First-principles data

compound & space group & system & method & remark & directional harmonic mean hole mass ⟨1/m$_h$*⟩⁻¹ [m_e] \\
\hline
hexagonal KCaLuH$_6$ & P-6m2 & - & DFT (r2SCAN) & - & 0.809 \\
orthorhombic HfP$_2$S$_6$ & Fdd2 & - & DFT (r2SCAN) & - & 1.623 \\
Cs4HgCdTe2 & R-3m & +2% biaxial strain in the (0001) plane, other dimensions held & DFT (PBE) & doubtful & 0.925 \\
rhombohedral In$_3$Ga$_2$P$_5$ & R3m & - & DFT (LDA) & - & 0.139 \\